First-principles data

[r2SCAN+rVV10] anatase TiO2(001) with a terminal hydroxyl coverage of 4.7 OH/nm², reaction OH* + tBuOH → OtBu* + H2O (surface group's replacement), lateral cell area of 1.28 nm²: Bader charge of reacting Ti (TS) = 2.33 e, Bader charge of reacting H (TS) = 0.64 e